Simulation summary

A substitutional aluminum impurity at the silicon site in sinoite (Si2N2O) (charge 0, spin 1/2, about C1 symmetry, nucleus: O with 2 Si at 1.61 to 1.64 Å, 2.64 Å from the atom with the most spin) was studied in DFT-HSE06, where its isotropic hyperfine interaction with the oxygen-17 nucleus equals -11.9 MHz, its uniaxial hyperfine constant b of the oxygen-17 nucleus (A∥ = a + 2b) equals -4.72 MHz, its ¹⁷O quadrupole coupling constant equals -5.18 MHz, its η equals 0.23, its integrated spin magnetization in the atom's Voronoi volume equals 0.025 electrons and its s-orbital spin population in the atom's PAW sphere equals 0.002 electrons. Within rev-vdW-DF2, Ge in place of one Mo atom 2.1 Å below the Mo(110) surface (remark: this method missed its lab check on pure metals; run without spin, though it may be magnetic) is found to have a substitution energy E_sub (Ge on the Mo site, elemental solid reference states) of 0.23 eV and an energy of segregation from the corresponding site 4.4 Å deep to this site (negative if favorable) of 0.17 eV. Within LAK on r²SCAN geometries, an O atom (bonded to 1 In, 1 Ga and 1 Zn; 2.92 Å from the defect) at an O vacancy holding one H (charge +1; as H on metal; the missing O was bonded to 4 In; nearest metals In at 2.0 Å, In at 2.3 Å, In at 2.5 Å, In at 2.7 Å and In at 3.6 Å) in amorphous In-Ga-Zn-O (In:Ga:Zn = 2:1:1) (remark: such values missed their lab check; a learned potential made the glass) is found to have a ¹⁷O C_Q of 2.14 MHz. A primary knock-on silicon atom in SiO2 (α-quartz structure, PKA coordinated by 4 O, 180-atom supercell, T = 0 K, recoil directed toward a bonded neighbor ~3° off that bond axis, 3° from the direction to a bonded atom and 109° from the c axis, impact parameter 0.1 Å to the O atom 1.6 Å ahead, single trajectory at a PKA energy of 29.7 eV) was studied in r²SCAN molecular dynamics, where its kinetic energy of the primary knock-on atom at 36.74 fs equals 0.32 eV, its kinetic energy of the primary knock-on atom at 56.72 fs equals 0.16 eV, its kinetic energy of the primary knock-on atom at 81.52 fs equals 1.03 eV, its kinetic energy of the primary knock-on atom at 122.46 fs equals 0.37 eV, its kinetic energy of the primary knock-on atom at 185.75 fs equals 0.12 eV and its kinetic energy of the primary knock-on atom at 276.43 fs equals 0.02 eV. Within r²SCAN on r²SCAN+rVV10 geometries, a free-standing (100) slab of polar orthorhombic (Pca21) ZrO2 with 6 cation layers (top and bottom surfaces each with 2 adsorbed H2O per 26 Å² cell, polar direction c) (remark: not checked against measurements; sensitive to the arrangement of H) is found to have an abs. face-to-face vacuum-level offset of 0.00 eV. An O atom (bonded to 2 In and 1 Ga; 3.33 Å from the defect) at interstitial H (charge -1; as H on metal; nearest metals Zn at 1.6 Å, Zn at 1.9 Å, Zn at 2.8 Å, Zn at 3.0 Å and In at 3.1 Å) in amorphous In-Ga-Zn oxide (In:Ga:Zn = 2:1:3) was studied in DFT-r2SCAN (remark: not checked against measurements; a learned potential made the glass; the structure isn't a minimum in HSE06; usually not the lowest form at this charge; without the cell's charged background, about 0.2 eV higher per unit of positive charge; with the core hole its sign may differ), where its O 1s XPS binding energy shift (initial-state approximation) referenced to the mean of all O sites in the defect-free film equals 0.36 eV and its O 1s binding energy shift in the initial-state approximation, relative to the same atom without the defect equals -0.12 eV. Within transition-state theory on ωB97M-V//PBE0-D3(BJ), the gas-phase reaction ZnHCl → Zn + HCl (remark: not checked against measurements; the program warned about an electronic state) is found to have a log10 of the HPL rate constant k∞ in s⁻¹ at 200 °C of -18.3, a log10 of the HPL rate constant k∞ in s⁻¹ at 300 °C of -12.6 and a log10 of the HPL rate constant k∞ in s⁻¹ at 400 °C of -8.6. Within DFT-r2SCAN, interstitial H in amorphous In-Ga-Zn oxide (In:Ga:Zn = 4:2:3) (charge -1, as a hydroxyl whose O is bonded to Zn at 2.12 Å, In at 2.22 Å, In at 2.38 Å, with the next O 1.88 Å from H) (remark: a learned potential made the glass; this method's wavenumbers just missed their lab check) is found to have an ω(O-H), harmonic stretch of 3528 cm^-1, a length of the O–H bond of 0.975 Å and a net Bader charge of H of 0.60 e. The O atom (of those within 4 Å) whose 1s level changes most at an O vacancy (charge +2) in amorphous form of InGaZnO4 was studied in r²SCAN with half a core hole (remark: such values missed their lab check; a learned potential made the glass; some sites include a lasting rearrangement of the glass), where its shift of the onset of the O K-edge absorption (relative to the same atom without the defect, mean over the 6 sites where it's bonded to 1 In, 1 Ga and 1 Zn) equals -0.27 eV, its shift of the onset of the O K-edge absorption (relative to the same atom without the defect, mean over the 9 sites where it's bonded to 1 In, 1 Ga and 2 Zn) equals 0.09 eV, its mean shift of the O K-edge absorption onset for the 3 sites coordinated by 1 In and 2 Zn, relative to the same atom in the defect-free structure equals -0.04 eV, its mean O K-edge XAS centroid shift over 64 sites, relative to the same atom in the defect-free structure equals -0.16 eV, its O K-edge absorption centroid shift relative to the same atom without the defect, minimum over 64 sites equals -0.80 eV and its shift in the center of gravity of the O K-edge absorption spectrum relative to the same atom in the defect-free structure, highest value among 64 sites equals 0.54 eV. Within optB88-vdW//r²SCAN+rVV10, the reaction O-H* + HfCl4 → O-HfCl3* + HCl at a full inhibitor layer of (dimethylamino)trimethylsilane (bound by SiMe3(NMe2) + H* → SiC3H9* + C2H7N; 2.8 per nm²) on native copper oxide modeled as Cu2O(100) with 5.6 bridging OH nm⁻² (cell footprint 1.43 nm²) (remark: not checked against measurements; the separated products may be too high) is found to have an overall reaction energy, separated reactants to separated products of 1.65 eV. Within ωB97X-D3(BJ), Co(CH2CHCH2)(CO)3 + Al(CH3)2Cl → CoCl(CO)3 + Al(CH2CHCH2)(CH3)2 (gas-phase ligand exchange) is found to have a new Co–Cl bond length in the first product of 2.15 Å, a BO_Mayer(Co–Cl) of the new bond in product 1 of 0.94, a Hirshfeld charge q(Co) in the first product of 0.06 e, a distance between the newly bonded Al and C atoms in the second product of 2.00 Å, a Mayer bond order (MBO) of the newly formed Al–C bond in the second product of 1.48 and a partial atomic charge of aluminum in the second product (Hirshfeld method) of 0.49 e. Within DFT-HSE06, a substitutional silicon impurity at the nitrogen site in wurtzite GaN (P63mc, hexagonal) (spin-polarized, total moment 1 μB at charge state +2 and 2 μB at charge state +1, not the lowest-energy structure but a metastable one at charge state +1) (remark: it has rearranged away from the named sites; one charge is never the lowest (negative U); the same atoms are lower as another defect; such values missed their lab check) is found to have a lattice relaxation energy in charge state +2, starting from the relaxed structure of charge state +1 of 0.67 eV, a HR factor, q = +2, starting at the q = +1 geometry of 26, an effective phonon frequency ħΩ for charge state +2 in the +2/+1 configuration coordinate diagram of 21 meV, a lattice relaxation energy in charge state +1, starting from the relaxed structure of charge state +2 of 0.77 eV, a HR factor, q = +1, starting at the q = +2 geometry of 28 and an effective phonon frequency ħΩ for charge state +1 in the +2/+1 configuration coordinate diagram of 24 meV.